1. Zr4Te3Se5 (space group Cm): optB88-vdW (remark: doubtful: it includes the strain energy of another functional's geometry) excess enthalpy over a mechanical mixture of P3̄m1 ZrTe₂ and P3̄m1 ZrSe₂ 10.15 meV atom⁻¹